Computed values

With PBEsol on rescaled r2SCAN geometries, we obtain for one C atom captured by the Ta monovacancy in tetragonal Ta4N5 [I4/m, No. 87] (C coordination: 1 N, host N off-site) (remark: not checked against measurements; a site further from the vacancy may bind it more) a binding energy of interstitial C to the vacancy (positive if they attract, without zero-point energy) of 0.38 eV and a binding energy of interstitial C to the vacancy (positive if they attract, with zero-point energy from r2SCAN) of 0.36 eV.